Simulation summary

Q: What does scalar-relativistic CCSD(T) give for an isolated pair of neutral B and Pd atoms (lowest electronic state found, relative to the separate atoms) (remark: not checked against measurements)?
A: The V(r = 0.4 Å) is 901.1 eV, the V(r = 0.45 Å) is 652.8 eV, the V(r = 0.5 Å) is 485.6 eV, the V(r = 0.6 Å) is 281.9 eV, the V(r = 0.8 Å) is 92.55 eV and the V(r = 0.9 Å) is 51.52 eV.

Task: estimate the LDA result for monoclinic (P21/c) Hf0.5Zr0.5O2 with Ge on 6.25% of the cation sites (clamped to the polar phase's (001) plane at -2% biaxial strain, in its own lowest orientation, one quasi-random Hf15Zr15Ge2O64 cell) (remark: not checked against measurements).
Answer: pseudocubic short-axis length 4.877 Å, median of the three pseudocubic lattice parameters 5.110 Å and length of the longest pseudocubic cell edge 5.300 Å

Task: estimate the LAK on r2SCAN geometries result for a Ga atom (neighbours O at 1.89, 1.89, 1.99 and 2.02 Å; H at 1.71 Å; nearest metal In at 3.01 Å; 1.71 Å from the defect) at an O vacancy holding one H (charge +1; as H on metal; the missing O was bonded to 1 Ga and 2 Zn; nearest metals Ga at 1.8 Å, Zn at 2.0 Å, Zn at 2.3 Å, Zn at 2.9 Å and Zn at 3.2 Å) in amorphous In-Ga-Zn oxide (In:Ga:Zn = 5:1:3) (remark: such values missed their lab check; a learned potential made the glass).
Answer: NQCC C_Q for Ga-71 -6.7 MHz and quadrupole asymmetry parameter η 0.69

Task: estimate the HISS result for an O dangling bond (backed by one Si) near the interface of SiO2 on the polar faces of 4H-SiC (3.3 Å from interface 1 on the amorphous SiO2 side, Si-face (0001) 4H-SiC/SiO2 interface) (remark: one site in one model; the same calculation in HSE06 missed its lab check).
Answer: Et − Ev (0/-1), 4H-SiC 1.53 eV

Q: What does transition-state theory on HSE06-D3(BJ)//r2SCAN+rVV10 give for the reaction OH* + OctPO3H2 → C8H18O3P* + H2O (OctPO3H2 = octylphosphonic acid) on a-SiO2 with a surface OH coverage of 4.1 per nm² (supercell area 2.90 nm², p_gas = 10 Pa) (remark: r2SCAN+rVV10 missed its lab check on sticking probabilities; one patch of a glass that a learned potential made; the slab has a lower form; with estimated vibrations)?
A: The log10 of the net rate per site in s⁻¹ at 150 °C, ignoring competing reactions is -0.9, the log10 of the net rate per site in s⁻¹ at 250 °C, ignoring competing reactions is 1.5, the log10 of the net rate per site in s⁻¹ at 350 °C, ignoring competing reactions is 1.0 and the log10 of the net rate per site in s⁻¹ at 450 °C, ignoring competing reactions is 0.1.

Q: What does transition-state theory on r2SCAN+rVV10 give for the reaction Cl* + H* → HCl(g) (recombinative desorption; both atoms leave one Ge atom) with both atoms from the first of two neighbouring top atoms that aren't dimerised (GeH-Cl and GeH-H) on otherwise H-covered Si(001)-2×1 (2.36 nm² cell) (remark: this method missed its lab check on barriers)?
A: The log10 of k in 1/s for the activated step at a temperature of 400 °C is 0.1, the log10 of k in 1/s for the activated step at a temperature of 600 °C is 3.3, the log10 of k in 1/s for the activated step at a temperature of 800 °C is 5.3 and the log10 of k in 1/s for the activated step at a temperature of 1000 °C is 6.6.

Task: estimate the LAK on r2SCAN geometries result for an In atom (with a share of the trapped electrons; neighbours O at 2.15, 2.22 and 2.49 Å; nearest metal Zn at 2.96 Å; 3.93 Å from the defect) at interstitial H (charge -1; as a hydroxyl; nearest metals Zn at 2.4 Å, Zn at 2.4 Å, Zn at 2.6 Å, In at 2.6 Å and In at 2.7 Å) in amorphous In-Ga-Zn oxide (In:Ga:Zn = 3:1:2) (remark: such values missed their lab check, which had only other elements; a learned potential made the glass; it may ionize in a larger cell; metals trap two of the electrons, and in HSE06 such forms are almost never as stable as charge +1).
Answer: indium-115 quadrupolar coupling C_Q -376 MHz and quadrupole asymmetry parameter η 0.61

Q: What does ωB97X-D3(BJ) give for gaseous LaFCl2 (name: dichlorofluorolanthanum)?
A: The vibrational wavenumber in the harmonic approximation (mode 1 out of 6, lowest first) is 32 cm-1, the vibrational wavenumber in the harmonic approximation (mode 2 out of 6, lowest first) is 74 cm-1, the vibrational wavenumber in the harmonic approximation (mode 3 out of 6, lowest first) is 109 cm-1, the vibrational wavenumber in the harmonic approximation (mode 4 out of 6, lowest first) is 326 cm-1, the vibrational wavenumber in the harmonic approximation (mode 5 out of 6, lowest first) is 343 cm-1 and the vibrational wavenumber in the harmonic approximation (mode 6 out of 6, lowest first) is 535 cm-1.

Task: estimate the r2SCAN+rVV10 with spin–orbit coupling result for interstitial vanadium inside the layer in free-standing monolayer 2H-MoTe2 (remark: such values missed their lab check).
Answer: E(+/0) - E_VBM 0.44 eV, E_CBM - E(+/0) 0.59 eV, defect level ε(+1/0) with respect to the vacuum level -4.50 eV, E(0/−) - E_VBM 1.19 eV, E_CBM - E(0/−) -0.16 eV and defect level ε(0/-1) with respect to the vacuum level -3.75 eV

Q: What does HSE06 on r2SCAN geometries give for an O atom (bonded to 1 Ga and 2 Zn; 3.00 Å from the defect) at an O vacancy holding one H (charge +1; as H on metal; the missing O was bonded to 1 In, 1 Ga and 2 Zn; nearest metals Zn at 2.1 Å, Ga at 2.1 Å, In at 2.1 Å, Zn at 2.3 Å and Zn at 3.3 Å) in a-InGaZnO4 (remark: such values missed their lab check; a learned potential made the glass; the sign means little, as η is near 1)?
A: The oxygen-17 quadrupolar coupling C_Q is -3.64 MHz.

Task: estimate the HSE06 (relaxed in HSE06) result for the N-for-O substitution in amorphous In-Zn oxide with 2 In to every 1 Zn (per-site values, averaged) (remark: a learned potential made the glass; not checked against measurements, and a related check on crystals missed; the RPA puts such levels lower in energy).
Answer: E_CBM - E(+/−) 0.27 eV

Q: What does r²SCAN give for an O atom (bonded to 1 In, 1 Ga and 2 Zn; to 1 In, 1 Ga and 1 Zn without the defect; 2.77 Å from the defect) at an O vacancy holding two H (charge +2; as one H on metal and a hydroxyl; the missing O was bonded to 1 In and 3 Zn; nearest metals Zn at 1.9 Å, Zn at 2.0 Å, Zn at 2.4 Å, In at 2.6 Å and Ga at 3.1 Å) in amorphous In-Ga-Zn oxide (In:Ga:Zn = 1:1:4) (remark: not checked against measurements; a learned potential made the glass; without the cell's charged background, about 0.2 eV higher per unit of positive charge; with the core hole its sign may differ)?
A: The initial-state oxygen 1s core-electron binding energy minus its mean value in the film without defects is 0.84 eV and the initial-state contribution to the O 1s binding energy shift, referenced to the same atom with no defect present is 0.87 eV.